Calculated properties

zirconium niobium carbide Zr6NbC7 (R-3m) by r2SCAN+SOC => DOS within ~0.4 eV of EF 0.196 states/eV per atom
intermetallic Ti3W (Cmcm), neutral missing tungsten atom, periodic cell with 32 atoms by HSE06 => DOS within ~0.4 eV of EF 0.844 states/eV per atom